Computed values

Pb3 Se1 Te2 (P-3m1, trigonal) | PBEsol | cell volume per atom 31.7 Å³/atom